{"compound": "EuGeN2", "space_group": "P3m1", "system": "+1% biaxial strain in the (0001) plane", "method": "PBEsol", "calculated band-gap energy [eV]": 0.0}